Calculated properties

Crystal & Symmetry & System & Method & Remark & Result & lab value \\
\hline
Fe₂CoB₂ & Immm, no. 71 & pressurized to 5 GPa & LDA & - & density of states N(E) averaged over approximately EF ± 0.2 eV 0.818 states/eV per atom; degree of spin polarisation around EF -27.71 %; largest atomic spin magnetic moment 1.455 Bohr magnetons & - \\
Ir2Rh3Ag & P3m1 & -0.75% uniaxial strain along [0001] & SCAN+rVV10 & - & density of states N(E) averaged over approximately EF ± 0.2 eV 1.077 states/eV per atom; E(ε) − E(0) 0.740 meV atom⁻¹; longitudinal stress in uniaxial tension (+) or compression (−) -2.433 GPa & - \\
NbMn₄Co & F4̄3m, no. 216 & - & GAM & - & density of states N(E) averaged over approximately EF ± 0.2 eV 0.824 states/eV per atom; degree of spin polarisation around EF 8.76 %; largest atomic spin magnetic moment 2.386 Bohr magnetons & - \\
Bi2Te3 & C2/m & at 1.5 GPa & rev-vdW-DF2 & - & density of states N(E) averaged over approximately EF ± 0.2 eV 0.079 states/eV per atom & - \\
Rh₃Zn & Imm2, no. 44 & - & r²SCAN & - & density of states N(E) averaged over approximately EF ± 0.2 eV 0.672 states/eV per atom; mean Fermi speed 4.355 10⁵ m/s & - \\
VReFe4 & F-43m & - & SCAN & doubtful & density of states N(E) averaged over approximately EF ± 0.2 eV 1.149 states/eV per atom; degree of spin polarisation around EF -28.18 %; largest atomic spin magnetic moment 2.377 Bohr magnetons & - \\
Au5In & P4/mmm & - & AM05 & - & density of states N(E) averaged over approximately EF ± 0.2 eV 0.362 states/eV per atom & - \\
PuSb (plutonium monoantimonide) & Pm3̄m, no. 221 & - & GGA-PBEsol & - & density of states N(E) averaged over approximately EF ± 0.2 eV 3.957 states/eV per atom; mean Fermi speed 0.962 10⁵ m/s; degree of spin polarisation around EF 74.26 %; largest atomic spin magnetic moment 5.095 Bohr magnetons & PuSb (Fm-3m): ordered moment = 0.63 μB (for Pu) \\